DFT results

isolated Ga atom on defective free-standing ML 1T-ZrS₂ (one V_S, upper S sublayer), adsorbed from above | r2SCAN+rVV10 (remark: the spin state depends on the k-mesh) | Hirshfeld moment of Ga: 0.07 μB | net spin moment: 1 μB